DFT results

We ran harmonic transition-state theory on r2SCAN+rVV10//rev-vdW-DF2 on O3* dissociation to O2* + O* on PF3/Ru(0001) with 2.9 PF3 species/nm² (1.02 nm² of surface per periodic cell) (remark: the same calculation in rev-vdW-DF2 missed its lab check on clean surfaces' barriers; no saddle was found on the path) and found that its log10 γ (reaction probability per gas-phase collision with the surface, no blocking by the layer, 300 °C) is -0.5. We ran harmonic transition-state theory on r2SCAN+rVV10//rev-vdW-DF2 on the reaction MoCp2Cl2* → MoCp2Cl* + Cl* on Mo(110) precovered with 1.7 (Cp) per nm² (1.75 nm² cell) (remark: the same calculation in rev-vdW-DF2 missed its lab check on clean surfaces' barriers; the path may rise further; any barrier to entering the layer is left out; only an estimate, as no saddle converged; may be too fast, as any rise to the separated fragments isn't counted; further bonds break past the saddle) and found that its log10 γ (reaction probability per gas-phase collision with the surface, no blocking by the layer, 300 °C) is 0.0.